Relaxed structures from a DFT study of these cases:
- a 2-atom Au cluster on α-cristobalite SiO2(101) with 2.4 OSiMe3 and 2.4 OH per nm²
- a single Au adatom on α-cristobalite SiO2(101) with 2.4 OSiMe3 and 2.4 OH per nm²
- a 3-atom Au cluster on α-cristobalite SiO2(101) with 2.4 OSiMe3 and 2.4 OH per nm²
- a 4-atom Au cluster on α-cristobalite SiO2(101) with 2.4 OSiMe3 and 2.4 OH per nm²
- a 5-atom Au cluster on α-cristobalite SiO2(101) with 2.4 OSiMe3 and 2.4 OH per nm²
- a 6-atom Au cluster on α-cristobalite SiO2(101) with 2.4 OSiMe3 and 2.4 OH per nm²

They can include metastable forms and reference structures, such as a clean host or a free molecule. Learned potentials proposed many of the starting structures, and made any amorphous part.

A slab (AuC12H48O64Si36, net moment 1 μB), relaxed in r2SCAN+rVV10 with the first 40 atoms held:
161
Lattice="12.8567 0 0 -2.0524 12.6918 0 0 0 30.6" pbc="T T F"
H 7.08 2.814 2
H 3.353 5.987 2
H -0.375 9.16 2
H 8.755 12.333 2
H 1.73 0.184 2.474
H 10.859 3.357 2.474
H 7.132 6.53 2.474
H 3.405 9.703 2.474
O 5.86 1.102 3.332
O 2.133 4.275 3.332
O 11.262 7.448 3.332
O 7.535 10.621 3.332
Si 6.589 2.542 3.355
Si 2.862 5.715 3.355
Si -0.866 8.888 3.355
Si 8.264 12.061 3.355
Si 2.254 0.294 3.843
O 9.266 0.518 3.774
Si 11.383 3.467 3.843
O 5.539 3.691 3.774
Si 7.656 6.64 3.843
O 1.812 6.864 3.774
Si 3.929 9.813 3.843
O 10.942 10.037 3.774
O 0 2.816 3.898
O 9.129 5.989 3.898
O 5.402 9.162 3.898
O 1.675 12.335 3.898
Si 5.232 0.017 4.345
O 2.383 1.84 4.29
Si 1.505 3.19 4.345
O 11.512 5.013 4.29
Si 10.634 6.363 4.345
O 7.785 8.186 4.29
Si 6.907 9.536 4.345
O 4.058 11.358 4.29
O 7.806 2.577 4.414
O 4.078 5.75 4.414
O 0.351 8.923 4.414
O 9.48 12.096 4.414
Si 9.103 1.723 4.835
Si 5.376 4.891 4.849
Si 1.649 8.069 4.84
O 10.411 2.671 4.867
O 6.681 5.845 4.866
O 2.957 9.016 4.866
Si 10.778 11.235 4.852
O -0.775 12.192 4.867
O 5.284 0.632 5.837
O 1.516 3.808 5.848
O 10.676 7 5.828
O 6.937 10.153 5.845
O 8.878 1.123 6.31
O 5.183 4.295 6.337
O 1.432 7.484 6.323
O 10.591 10.631 6.339
O 9.612 5.079 7.238
Si 4.842 0.197 7.327
O 0.482 1.909 7.31
Si 10.252 6.563 7.321
O 5.887 8.233 7.272
Si 6.513 9.721 7.344
O 2.122 11.418 7.254
Si 1.123 3.392 7.361
O 11.096 0.577 7.642
Si 9.598 1.166 7.748
O 7.379 3.767 7.735
O 3.644 6.935 7.66
Si 5.867 4.326 7.803
Si 2.15 7.529 7.767
O -0.099 10.095 7.786
Si -1.607 10.665 7.817
O 3.738 1.238 7.872
O 9.144 7.586 7.893
O 5.403 10.734 7.939
O 0.024 4.398 7.995
O 6.116 0.245 8.316
Si 12.55 0.884 8.277
O 9.696 2.676 8.325
O 2.42 3.45 8.318
Si 8.876 4.068 8.268
O 11.542 6.621 8.286
Si 5.11 7.228 8.276
O 7.781 9.777 8.34
Si 1.399 10.421 8.31
O 5.923 5.838 8.387
O 2.231 9.034 8.359
O -1.536 12.189 8.372
O 8.731 0.25 8.741
Si 3.638 2.524 8.847
O 5.002 3.394 8.793
O 1.292 6.607 8.764
O 10.355 9.762 8.81
Si -0.079 5.759 8.87
Si 9.006 8.869 8.875
Si 5.32 12.072 8.852
O 12.453 1.44 9.801
O 8.91 4.655 9.778
O 5.04 7.825 9.783
O 1.438 11.029 9.813
H 4.652 8.697 9.913
H 12.058 2.301 9.97
H 8.433 5.469 9.968
H 0.962 11.844 10.009
O 3.374 2.001 10.341
O -0.305 5.442 10.43
O 8.742 8.351 10.363
O 5.15 11.695 10.404
H 0.074 8.551 10.461
H 7.694 2.152 10.692
H 11.23 8.265 10.836
H 6.006 1.721 10.98
H 9.923 0.286 11.239
C -0.614 8.19 11.23
H 3.901 4.915 11.275
H 6.41 9.877 11.339
C 7.012 1.677 11.403
H 0.905 3.59 11.402
Au -1.662 11.79 11.367
H 6.925 6.063 11.462
H 2.296 6.804 11.503
Si -0.142 6.465 11.747
H 5.244 3.905 11.807
Si 5.483 12.616 11.761
Si 3.152 2.615 11.873
Si 8.134 8.168 11.893
C 4.198 4.154 12.001
H 0.81 1.949 12.06
C 1.337 2.906 12.134
H 8.548 5.678 12.08
H 5.7 8.483 12.147
H -0.532 8.882 12.073
C 6.568 9.142 12.128
C 7.316 12.621 12.111
C 7.711 6.373 12.159
H 7.027 2.282 12.313
C 1.626 6.526 12.32
H 7.714 11.643 12.382
H 1.969 5.581 12.736
H 10.586 5.698 12.755
H 9.739 9.791 12.837
H 3.448 11.75 12.837
H 3.236 0.361 12.864
H 9.585 0.615 12.936
H 4.139 4.605 12.994
H 4.778 1.196 13.106
C 3.697 1.327 13.092
H 1.154 3.312 13.132
C 11.63 5.735 13.069
H 1.722 7.289 13.097
H 10.295 8.146 13.144
C 9.41 8.778 13.103
H 6.612 9.675 13.079
C 4.492 11.854 13.138
H 7.29 6.261 13.162
H 11.947 4.71 13.279
H 4.861 10.859 13.384
H 11.685 6.301 14.001
H 4.524 12.461 14.045
H 3.38 1.609 14.1
H 8.978 8.819 14.106

A slab (AuC12H48O64Si36, net moment 1 μB), relaxed in r2SCAN+rVV10 with the first 40 atoms held:
161
Lattice="12.8567 0 0 -2.0524 12.6918 0 0 0 30.6" pbc="T T F"
H 7.08 2.814 2
H 3.353 5.987 2
H -0.375 9.16 2
H 8.755 12.333 2
H 1.73 0.184 2.474
H 10.859 3.357 2.474
H 7.132 6.53 2.474
H 3.405 9.703 2.474
O 5.86 1.102 3.332
O 2.133 4.275 3.332
O 11.262 7.448 3.332
O 7.535 10.621 3.332
Si 6.589 2.542 3.355
Si 2.862 5.715 3.355
Si -0.866 8.888 3.355
Si 8.264 12.061 3.355
Si 2.254 0.294 3.843
O 9.266 0.518 3.774
Si 11.383 3.467 3.843
O 5.539 3.691 3.774
Si 7.656 6.64 3.843
O 1.812 6.864 3.774
Si 3.929 9.813 3.843
O 10.942 10.037 3.774
O 0 2.816 3.898
O 9.129 5.989 3.898
O 5.402 9.162 3.898
O 1.675 12.335 3.898
Si 5.232 0.017 4.345
O 2.383 1.84 4.29
Si 1.505 3.19 4.345
O 11.512 5.013 4.29
Si 10.634 6.363 4.345
O 7.785 8.186 4.29
Si 6.907 9.536 4.345
O 4.058 11.358 4.29
O 7.806 2.577 4.414
O 4.078 5.75 4.414
O 0.351 8.923 4.414
O 9.48 12.096 4.414
Si 9.105 1.72 4.838
Si 5.375 4.892 4.846
Si 1.648 8.07 4.836
O 10.408 2.675 4.868
O 6.683 5.843 4.867
O 2.958 9.015 4.866
Si 10.778 11.234 4.853
O -0.775 12.19 4.866
O 5.289 0.64 5.836
O 10.686 7.005 5.826
O 6.953 10.153 5.843
O 1.495 3.795 5.857
O 8.902 1.104 6.311
O 5.165 4.3 6.333
O 1.422 7.489 6.319
O 10.585 10.625 6.336
O 9.596 5.104 7.235
O 2.089 11.431 7.214
Si 4.824 0.202 7.318
Si 10.25 6.583 7.318
O 5.883 8.238 7.259
Si 6.512 9.725 7.337
O 0.445 1.923 7.353
Si 1.1 3.397 7.379
O 3.635 6.941 7.641
O 11.089 0.569 7.735
O 7.359 3.781 7.713
Si 9.592 1.157 7.767
Si 5.846 4.339 7.798
Si 2.145 7.545 7.757
O -0.108 10.069 7.778
Si -1.607 10.671 7.813
O 3.726 1.247 7.867
O 9.137 7.609 7.874
O 5.395 10.747 7.901
O 0.022 4.427 8.016
Si 8.856 4.072 8.23
O 6.081 0.227 8.331
Si 12.56 0.877 8.345
O 9.67 2.686 8.301
O 2.411 3.459 8.322
O 11.52 6.631 8.306
Si 5.096 7.241 8.262
O 2.238 9.054 8.342
Si 1.388 10.431 8.282
O -1.502 12.191 8.349
O 5.908 5.849 8.383
O 7.761 9.781 8.355
O 8.69 0.269 8.755
Si 3.628 2.532 8.844
O 4.994 3.4 8.79
O 1.283 6.638 8.76
O 10.342 9.784 8.813
Si 5.298 12.059 8.846
Si -0.084 5.787 8.887
Si 9.003 8.882 8.871
O 8.874 4.647 9.761
O 5.008 7.847 9.763
O 1.427 11.069 9.774
O 12.533 1.383 9.876
H 4.632 8.725 9.886
H 1.038 11.94 9.909
H 8.532 5.524 9.963
H 11.936 2.094 10.179
O 3.382 2.01 10.342
H 0.121 8.632 10.33
O 8.747 8.329 10.351
O 5.137 11.623 10.384
O -0.291 5.536 10.467
H 7.726 2.05 10.776
H 11.32 8.355 10.853
H 6.009 1.672 10.976
H 2.447 6.842 11.225
C -0.495 8.306 11.17
Au 10.441 3.46 11.348
H 4.055 4.916 11.259
H 9.88 0.098 11.375
C 6.992 1.584 11.442
H 0.992 3.721 11.377
H 6.373 9.748 11.495
Si 0.025 6.608 11.72
H 5.346 3.847 11.803
H 7.312 5.909 11.805
Si 5.41 12.505 11.78
Si 3.193 2.656 11.868
Si 8.261 8.192 11.929
C 4.312 4.144 11.988
H 5.797 8.177 12.04
H -0.35 9.038 11.969
H 0.813 2.122 12.091
C 1.398 3.044 12.131
H 9.058 5.806 12.105
C 1.841 6.658 12.115
C 6.574 8.928 12.184
C 7.219 12.473 12.226
C 8.151 6.374 12.332
H 6.989 2.168 12.367
H 2.189 5.738 12.582
H 9.715 10.066 12.636
H 7.57 11.496 12.557
H 3.312 11.636 12.732
H 2.029 7.477 12.816
H 3.187 0.406 12.885
H 9.459 0.496 13.034
H 4.265 4.6 12.98
C 9.496 9.065 13.016
H 4.761 1.175 13.107
C 3.688 1.354 13.098
H 1.245 3.497 13.114
H 10.87 6.069 13.098
H 10.44 8.527 13.096
C 4.347 11.697 13.074
C -0.905 6.004 13.214
H 6.495 9.314 13.203
H 4.691 10.68 13.264
H -0.658 4.96 13.42
H 7.955 6.248 13.401
H 9.087 9.174 14.024
H 4.361 12.242 14.02
H 3.391 1.662 14.104
H -0.628 6.595 14.092

A slab (AuC12H48O64Si36, net moment 1 μB), relaxed in r2SCAN+rVV10 with the first 40 atoms held:
161
Lattice="12.8567 0 0 -2.0524 12.6918 0 0 0 30.6" pbc="T T F"
H 7.08 2.814 2
H 3.353 5.987 2
H -0.375 9.16 2
H 8.755 12.333 2
H 1.73 0.184 2.474
H 10.859 3.357 2.474
H 7.132 6.53 2.474
H 3.405 9.703 2.474
O 5.86 1.102 3.332
O 2.133 4.275 3.332
O 11.262 7.448 3.332
O 7.535 10.621 3.332
Si 6.589 2.542 3.355
Si 2.862 5.715 3.355
Si -0.866 8.888 3.355
Si 8.264 12.061 3.355
Si 2.254 0.294 3.843
O 9.266 0.518 3.774
Si 11.383 3.467 3.843
O 5.539 3.691 3.774
Si 7.656 6.64 3.843
O 1.812 6.864 3.774
Si 3.929 9.813 3.843
O 10.942 10.037 3.774
O 0 2.816 3.898
O 9.129 5.989 3.898
O 5.402 9.162 3.898
O 1.675 12.335 3.898
Si 5.232 0.017 4.345
O 2.383 1.84 4.29
Si 1.505 3.19 4.345
O 11.512 5.013 4.29
Si 10.634 6.363 4.345
O 7.785 8.186 4.29
Si 6.907 9.536 4.345
O 4.058 11.358 4.29
O 7.806 2.577 4.414
O 4.078 5.75 4.414
O 0.351 8.923 4.414
O 9.48 12.096 4.414
Si 9.104 1.724 4.833
Si 5.376 4.891 4.846
Si 1.65 8.067 4.839
O 10.411 2.671 4.865
O 6.68 5.845 4.865
O 2.954 9.02 4.866
Si 10.777 11.236 4.853
O -0.773 12.189 4.865
O 5.294 0.641 5.832
O 1.526 3.805 5.847
O 10.681 7.004 5.826
O 6.914 10.142 5.853
O 8.879 1.125 6.306
O 5.178 4.279 6.326
O 1.448 7.465 6.319
O 10.577 10.647 6.344
O 9.556 5.104 7.206
O 2.084 11.455 7.235
Si 4.826 0.226 7.316
O 0.462 1.915 7.3
Si 10.22 6.576 7.312
O 5.823 8.269 7.316
Si 1.105 3.396 7.354
Si 6.48 9.742 7.361
O 11.082 0.577 7.659
Si 9.595 1.189 7.746
O 7.363 3.735 7.741
O 3.621 6.927 7.75
O 3.721 1.274 7.843
Si 5.863 4.328 7.789
Si 2.129 7.527 7.779
O -0.131 10.112 7.791
Si -1.64 10.69 7.83
O 9.12 7.617 7.863
O 0.006 4.42 7.952
O 5.395 10.788 7.952
Si 8.86 4.079 8.25
O 6.07 0.261 8.338
Si 12.536 0.902 8.292
O 9.712 2.707 8.297
O 2.383 3.458 8.339
O 5.956 5.848 8.331
O 11.487 6.608 8.307
Si 5.105 7.224 8.324
O 2.2 9.054 8.321
Si 1.373 10.436 8.267
O 7.752 9.792 8.351
O -1.557 12.205 8.396
O 8.697 0.314 8.745
Si 3.621 2.545 8.838
O 4.973 3.43 8.79
O 1.233 6.642 8.773
O 10.327 9.779 8.818
Si -0.115 5.755 8.862
Si 8.982 8.88 8.87
Si 5.3 12.119 8.868
O 12.434 1.502 9.794
O 8.903 4.679 9.754
O 1.424 11.044 9.788
H 12.063 2.382 9.91
H 8.389 5.47 9.945
O 5.116 7.735 9.854
H 1.189 11.966 9.95
H 4.489 8.414 10.178
O 3.385 1.984 10.326
O -0.32 5.381 10.411
O 8.727 8.339 10.352
O 5.143 11.798 10.437
H 7.721 2.27 10.637
H 0.068 8.463 10.554
H 11.2 8.205 10.846
H 6.051 1.827 10.988
H 9.979 0.508 11.131
H 3.823 4.925 11.245
H 6.358 9.859 11.208
H 6.749 6.106 11.287
C -0.665 8.1 11.283
Au 2.993 9.721 11.317
C 7.07 1.801 11.379
H 0.905 3.554 11.436
Si 7.624 0.059 11.747
H 2.207 6.741 11.674
H 5.207 3.967 11.769
Si -0.231 6.356 11.769
Si 8.043 8.135 11.85
Si 3.161 2.604 11.86
C 9.471 0.061 11.988
H 0.82 1.89 12.014
C 4.154 4.177 11.971
H 8.303 5.631 12.023
C 7.497 6.365 12.043
C 1.342 2.841 12.137
H -0.604 8.765 12.148
C 6.569 9.245 12.083
H 7.832 11.754 12.137
H 7.106 2.426 12.276
H 5.669 8.661 12.292
C 1.501 6.412 12.442
H 10.447 5.535 12.602
H 3.394 0.34 12.829
H 1.845 5.459 12.842
H 9.725 0.659 12.868
H 6.74 9.91 12.93
H 4.086 4.632 12.961
C 11.467 5.565 12.989
H 6.998 6.267 13.012
H 9.678 9.608 12.969
H 3.636 11.873 13.014
C 3.78 1.335 13.066
H 4.867 1.28 13.08
H 10.172 7.924 13.144
C 9.312 8.591 13.133
H 1.154 3.202 13.152
H 11.78 4.533 13.167
H 1.543 7.151 13.248
C 4.694 12.047 13.231
H 5.12 11.093 13.536
H 11.456 6.082 13.951
H 6.804 0.04 14.082
H 3.447 1.581 14.078
H 8.85 8.561 14.124

A slab (AuC12H48O64Si36, net moment 1 μB), relaxed in PBEsol with the first 40 atoms held:
161
Lattice="12.8567 0 0 -2.0524 12.6918 0 0 0 30.6" pbc="T T F"
H 7.08 2.814 2
H 3.353 5.987 2
H -0.375 9.16 2
H 8.755 12.333 2
H 1.73 0.184 2.474
H 10.859 3.357 2.474
H 7.132 6.53 2.474
H 3.405 9.703 2.474
O 5.86 1.102 3.332
O 2.133 4.275 3.332
O 11.262 7.448 3.332
O 7.535 10.621 3.332
Si 6.589 2.542 3.355
Si 2.862 5.715 3.355
Si -0.866 8.888 3.355
Si 8.264 12.061 3.355
Si 2.254 0.294 3.843
O 9.266 0.518 3.774
Si 11.383 3.467 3.843
O 5.539 3.691 3.774
Si 7.656 6.64 3.843
O 1.812 6.864 3.774
Si 3.929 9.813 3.843
O 10.942 10.037 3.774
O 0 2.816 3.898
O 9.129 5.989 3.898
O 5.402 9.162 3.898
O 1.675 12.335 3.898
Si 5.232 0.017 4.345
O 2.383 1.84 4.29
Si 1.505 3.19 4.345
O 11.512 5.013 4.29
Si 10.634 6.363 4.345
O 7.785 8.186 4.29
Si 6.907 9.536 4.345
O 4.058 11.358 4.29
O 7.806 2.577 4.414
O 4.078 5.75 4.414
O 0.351 8.923 4.414
O 9.48 12.096 4.414
Si 1.65 8.07 4.846
Si 9.106 1.718 4.851
O 10.414 2.675 4.884
Si 5.378 4.89 4.86
O 6.689 5.843 4.883
O 2.965 9.016 4.882
Si 10.78 11.234 4.865
O -0.769 12.192 4.881
O 5.301 0.64 5.846
O 10.701 6.986 5.844
O 1.492 3.784 5.872
O 6.965 10.148 5.855
O 8.886 1.113 6.335
O 1.403 7.5 6.337
O 5.161 4.307 6.359
O 10.579 10.633 6.359
O 2.104 11.421 7.215
Si 4.846 0.193 7.337
O 9.635 5.074 7.285
Si 10.279 6.564 7.347
O 5.922 8.21 7.275
O 0.452 1.915 7.403
Si 1.113 3.39 7.408
Si 6.54 9.706 7.358
O 3.643 6.957 7.616
O 11.084 0.568 7.737
O 7.363 3.798 7.736
Si 9.581 1.151 7.798
Si 5.841 4.345 7.833
Si 2.151 7.56 7.77
O -0.103 10.078 7.79
Si -1.608 10.677 7.841
O 3.741 1.231 7.906
O 9.15 7.584 7.9
O 5.406 10.714 7.932
O 0.04 4.425 8.06
O 2.434 3.46 8.347
Si 8.856 4.072 8.291
Si 5.09 7.251 8.287
Si 1.393 10.445 8.307
O 6.098 0.205 8.366
Si 12.54 0.88 8.396
O 9.649 2.669 8.378
O 11.544 6.635 8.354
O 2.245 9.063 8.385
O 7.79 9.77 8.386
O -1.514 12.19 8.413
O 5.885 5.848 8.451
O 8.705 0.241 8.801
O 5.013 3.388 8.839
O 1.317 6.641 8.797
Si 3.64 2.52 8.89
Si -0.053 5.789 8.936
Si 9.028 8.857 8.907
O 10.371 9.763 8.853
Si 5.312 12.025 8.89
O 8.843 4.651 9.829
O 4.958 7.882 9.781
O 1.432 11.096 9.8
O 12.471 1.374 9.935
H 4.602 8.784 9.859
H 1.08 11.997 9.905
H 8.631 5.589 9.988
H 11.881 2.125 10.224
O 3.378 1.987 10.387
O 8.786 8.284 10.39
H 0.325 8.683 10.449
O 5.145 11.562 10.428
O -0.232 5.552 10.534
H -1.353 8.398 10.958
H 7.764 1.992 11.062
H 2.61 6.707 11.141
H 6.026 1.589 11.153
Au 10.652 3.637 11.3
C -0.304 8.332 11.281
H 1.032 3.732 11.503
H 7.852 12.634 11.487
C 6.997 1.466 11.657
H 4.195 4.699 11.695
Si 0.201 6.614 11.784
H 6.402 9.632 11.785
H 5.959 7.918 11.881
Si 5.417 12.369 11.879
Si 3.131 2.457 11.977
Si 8.411 8.185 12.011
H 0.699 2.078 12.057
H 9.507 5.912 12.114
C 2.04 6.576 12.073
H -0.153 9.043 12.11
C 1.355 2.95 12.208
H 7.726 5.793 12.181
H 5.36 3.49 12.281
C 6.642 8.68 12.283
C 7.224 12.317 12.336
C 4.32 3.84 12.372
C 8.591 6.393 12.509
H 9.672 10.271 12.493
H 6.949 1.968 12.637
H 2.36 5.64 12.552
H 2.882 0.099 12.705
H 2.31 7.407 12.746
H 7.561 11.326 12.673
H 3.327 11.384 12.781
H 4.534 0.686 13.037
C 3.471 0.967 13.041
C 9.568 9.286 12.974
H 10.574 8.851 13.068
C 4.366 11.475 13.132
H 9.458 0.34 13.157
H 1.201 3.326 13.234
C -0.647 6.038 13.34
H 11.125 6.215 13.342
H 4.755 10.458 13.297
H 4.172 4.2 13.403
H 6.446 8.792 13.362
H -0.478 4.96 13.502
H 8.636 6.31 13.609
H 9.173 9.45 13.991
H 3.182 1.18 14.083
H 4.359 11.997 14.102
H -0.216 6.582 14.198

A slab (AuC12H48O64Si36, net moment 1 μB), relaxed in rev-vdW-DF2 with the first 40 atoms held:
161
Lattice="12.8567 0 0 -2.0524 12.6918 0 0 0 30.6" pbc="T T F"
H 7.08 2.814 2
H 3.353 5.987 2
H -0.375 9.16 2
H 8.755 12.333 2
H 1.73 0.184 2.474
H 10.859 3.357 2.474
H 7.132 6.53 2.474
H 3.405 9.703 2.474
O 5.86 1.102 3.332
O 2.133 4.275 3.332
O 11.262 7.448 3.332
O 7.535 10.621 3.332
Si 6.589 2.542 3.355
Si 2.862 5.715 3.355
Si -0.866 8.888 3.355
Si 8.264 12.061 3.355
Si 2.254 0.294 3.843
O 9.266 0.518 3.774
Si 11.383 3.467 3.843
O 5.539 3.691 3.774
Si 7.656 6.64 3.843
O 1.812 6.864 3.774
Si 3.929 9.813 3.843
O 10.942 10.037 3.774
O 0 2.816 3.898
O 9.129 5.989 3.898
O 5.402 9.162 3.898
O 1.675 12.335 3.898
Si 5.232 0.017 4.345
O 2.383 1.84 4.29
Si 1.505 3.19 4.345
O 11.512 5.013 4.29
Si 10.634 6.363 4.345
O 7.785 8.186 4.29
Si 6.907 9.536 4.345
O 4.058 11.358 4.29
O 7.806 2.577 4.414
O 4.078 5.75 4.414
O 0.351 8.923 4.414
O 9.48 12.096 4.414
Si 9.105 1.716 4.856
O 10.415 2.674 4.894
Si 5.376 4.888 4.865
O 6.69 5.843 4.893
Si 1.648 8.067 4.852
O 2.966 9.015 4.892
Si 10.779 11.23 4.872
O -0.767 12.192 4.892
O 5.295 0.646 5.846
O 10.698 7.008 5.839
O 1.488 3.799 5.872
O 6.96 10.158 5.856
O 8.886 1.09 6.335
O 1.398 7.477 6.338
O 5.153 4.287 6.358
O 10.577 10.609 6.362
O 2.062 11.435 7.223
Si 4.805 0.213 7.333
O 9.581 5.103 7.251
Si 10.236 6.593 7.335
O 5.864 8.236 7.267
O 0.42 1.925 7.383
Si 1.077 3.409 7.405
Si 6.494 9.732 7.353
O 3.626 6.897 7.644
O 7.355 3.741 7.743
O 11.078 0.524 7.766
Si 9.583 1.145 7.8
Si 5.843 4.328 7.832
Si 2.141 7.535 7.778
O -0.113 10.028 7.825
O 3.69 1.267 7.863
O 9.102 7.627 7.865
Si -1.613 10.657 7.851
O 5.357 10.761 7.898
O -0.015 4.442 8.043
O 9.695 2.681 8.336
Si 8.856 4.065 8.267
Si 5.085 7.231 8.284
Si 1.391 10.425 8.316
O 6.045 0.245 8.382
Si 12.551 0.863 8.387
O 2.383 3.485 8.374
O 5.929 5.848 8.418
O 11.486 6.655 8.366
O 2.272 9.054 8.363
O 7.726 9.795 8.412
O -1.478 12.186 8.385
O 8.668 0.277 8.81
O 4.98 3.405 8.845
O 1.271 6.651 8.809
Si 3.603 2.534 8.881
Si -0.107 5.799 8.94
Si 8.974 8.876 8.909
O 10.321 9.787 8.87
Si 5.269 12.057 8.884
O 8.864 4.647 9.807
O 4.965 7.847 9.79
O 1.448 11.063 9.819
O 12.516 1.357 9.933
H 4.546 8.719 9.894
H 8.561 5.554 9.988
H 1.064 11.947 9.958
H 11.9 2.067 10.239
O 3.36 1.974 10.378
O 8.724 8.27 10.382
H 0.182 8.69 10.409
O 5.109 11.588 10.423
O -0.295 5.553 10.536
H 7.797 2.037 10.931
H 11.362 8.396 10.907
H 6.058 1.663 11.032
H 2.507 6.798 11.217
C -0.451 8.35 11.241
H 0.989 3.719 11.438
H 4.089 4.865 11.373
H 7.852 12.642 11.392
C 7.023 1.55 11.547
Au 10.465 3.407 11.479
H 6.304 9.655 11.6
Si 0.075 6.643 11.784
Si 5.417 12.448 11.843
Si 3.174 2.599 11.93
H 5.366 3.763 11.929
H 7.422 5.825 11.985
H 5.799 8.015 12.041
Si 8.271 8.166 11.989
C 4.324 4.071 12.097
C 1.911 6.682 12.133
H -0.318 9.077 12.058
H 0.773 2.107 12.151
C 1.379 3.025 12.194
H 9.195 5.816 12.188
C 6.537 8.8 12.249
C 7.239 12.373 12.267
H 6.978 2.101 12.5
C 8.27 6.351 12.454
H 9.674 10.134 12.587
H 7.561 11.388 12.626
H 2.254 5.783 12.66
H 2.127 7.549 12.78
H 3.314 11.547 12.802
H 3.126 0.304 12.876
C 9.479 9.146 13.029
H 9.515 0.417 13.058
C 3.63 1.248 13.136
H 4.258 4.509 13.106
H 10.444 8.637 13.148
C 4.355 11.629 13.146
H 4.709 1.063 13.172
H 1.239 3.48 13.188
H 10.951 6.133 13.242
C -0.814 6.062 13.322
H 6.42 9.117 13.296
H 4.718 10.614 13.358
H -0.561 5.014 13.548
H 8.138 6.252 13.544
H 9.057 9.306 14.034
H 3.301 1.529 14.149
H 4.361 12.196 14.09
H -0.5 6.677 14.181

A slab (Au2C12H48O64Si36), relaxed in r2SCAN+rVV10 with the first 40 atoms held:
162
Lattice="12.8567 0 0 -2.0524 12.6918 0 0 0 30.6" pbc="T T F"
H 7.08 2.814 2
H 3.353 5.987 2
H -0.375 9.16 2
H 8.755 12.333 2
H 1.73 0.184 2.474
H 10.859 3.357 2.474
H 7.132 6.53 2.474
H 3.405 9.703 2.474
O 5.86 1.102 3.332
O 2.133 4.275 3.332
O 11.262 7.448 3.332
O 7.535 10.621 3.332
Si 6.589 2.542 3.355
Si 2.862 5.715 3.355
Si -0.866 8.888 3.355
Si 8.264 12.061 3.355
Si 2.254 0.294 3.843
O 9.266 0.518 3.774
Si 11.383 3.467 3.843
O 5.539 3.691 3.774
Si 7.656 6.64 3.843
O 1.812 6.864 3.774
Si 3.929 9.813 3.843
O 10.942 10.037 3.774
O 0 2.816 3.898
O 9.129 5.989 3.898
O 5.402 9.162 3.898
O 1.675 12.335 3.898
Si 5.232 0.017 4.345
O 2.383 1.84 4.29
Si 1.505 3.19 4.345
O 11.512 5.013 4.29
Si 10.634 6.363 4.345
O 7.785 8.186 4.29
Si 6.907 9.536 4.345
O 4.058 11.358 4.29
O 7.806 2.577 4.414
O 4.078 5.75 4.414
O 0.351 8.923 4.414
O 9.48 12.096 4.414
Si 9.104 1.723 4.836
Si 5.377 4.893 4.846
Si 1.648 8.068 4.838
O 10.412 2.671 4.868
O 6.682 5.846 4.866
O 2.956 9.016 4.866
Si 10.78 11.231 4.851
O -0.78 12.198 4.869
O 5.251 0.628 5.842
O 1.522 3.813 5.846
O 10.678 7.004 5.828
O 6.942 10.169 5.836
O 8.893 1.129 6.317
O 5.184 4.298 6.332
O 1.427 7.468 6.314
O 10.615 10.597 6.33
O 5.865 8.257 7.244
O 0.484 1.95 7.347
O 9.628 5.095 7.256
Si 10.26 6.583 7.329
Si 6.5 9.74 7.33
O 2.102 11.442 7.3
Si 4.823 0.221 7.35
Si 1.143 3.43 7.369
O 3.648 6.909 7.634
O 11.098 0.604 7.685
O 7.391 3.783 7.714
Si 2.163 7.531 7.747
Si 9.591 1.184 7.766
Si 5.883 4.349 7.79
Si -1.6 10.645 7.816
O 3.742 1.278 7.914
O 9.151 7.606 7.9
O -0.098 10.061 7.86
O 5.392 10.76 7.912
O 0.036 4.429 7.992
Si 12.576 0.87 8.249
Si 5.107 7.239 8.248
O 6.123 0.279 8.306
O 9.693 2.692 8.342
O 2.434 3.488 8.327
Si 8.876 4.087 8.276
O 11.549 6.646 8.294
O 2.275 9.042 8.305
O 7.762 9.791 8.33
Si 1.41 10.417 8.349
O -1.512 12.19 8.303
O 5.952 5.867 8.357
O 8.731 0.257 8.752
O 5.025 3.432 8.792
O 1.299 6.637 8.765
O 10.328 9.795 8.82
Si 5.31 12.085 8.843
Si 3.657 2.572 8.877
Si -0.068 5.786 8.874
Si 8.987 8.89 8.878
O 12.529 1.351 9.837
O 8.888 4.671 9.787
O 5.02 7.84 9.752
O 1.514 11.041 9.829
H 4.618 8.706 9.879
H 8.423 5.493 9.973
H 12.265 2.243 10.09
H -0.133 8.527 10.27
O 3.403 2.147 10.402
O -0.276 5.458 10.437
O 8.696 8.377 10.363
H 0.769 11.223 10.422
O 5.129 11.682 10.385
H 7.73 2.09 10.631
H 11.087 8.169 10.813
H 6.013 1.777 10.905
H 3.98 5.157 11.035
C -0.727 8.185 11.122
Au 0.683 0.02 11.309
C 7.007 1.683 11.344
H 2.282 7.052 11.333
H 9.85 0.161 11.384
H 6.338 9.868 11.411
H 1.017 3.792 11.463
H 5.37 4.193 11.535
H 7.049 6.04 11.622
Si -0.109 6.539 11.712
C 4.341 4.454 11.791
Si 5.374 12.606 11.759
Si 3.311 2.901 11.885
Si 8.14 8.228 11.918
H -0.626 8.953 11.9
H 8.739 5.785 12.103
H 5.687 8.371 12.069
H 7.05 2.318 12.233
C 1.673 6.77 12.195
C 6.506 9.085 12.15
C 7.178 12.564 12.239
C 1.517 3.226 12.25
C 7.863 6.416 12.251
H 1.002 2.265 12.379
H 7.523 11.592 12.589
H 4.357 4.98 12.749
H 2.121 5.893 12.656
H 9.733 9.946 12.744
H 3.225 11.868 12.687
H 10.71 5.735 12.865
H 1.73 7.592 12.916
Au -0.16 11.236 12.883
H 9.418 0.598 13.036
C 4.258 11.858 13.042
C 11.765 5.834 13.123
C 9.405 8.955 13.075
H 6.463 9.542 13.141
H 3.451 0.802 13.159
H 5.021 1.624 13.173
C 3.946 1.777 13.216
H 1.407 3.777 13.188
H 10.294 8.332 13.165
H 4.538 10.819 13.224
H 7.537 6.286 13.287
H -0.721 4.842 13.389
H -1.021 6.467 14.011
H 4.295 12.392 13.994
H 8.97 9.063 14.072
H 3.705 2.21 14.192
